First-principles data

rhombohedral InAlO3 (R32, no. 155) by PBEsol => second-order elastic constant C33 293.7 GPa, second-order elastic constant C44 83.01 GPa, ν_VRH 0.305, longitudinal wave speed cL in a polycrystal 7.347 km s⁻¹, polycrystalline shear wave velocity 3.892 km s⁻¹, θD from elastic constants 589.7 K
K3CO3F (R-3c), +2% biaxial strain in the (10-10) plane by PBE => lattice parameter c 16.75 angstrom, density 2.344 g/cm³, ⟨dNN⟩ 1.974 angstrom, distance from carbon to the closest atom in its first coordination shell 1.304 angstrom, longest C bond length in the first coordination shell 1.305 angstrom, out-of-plane strain normal to (10-10) -1.647 % [observed: unstrained K3CO3F (R-3c): a = 7.418, c = 16.392 Å]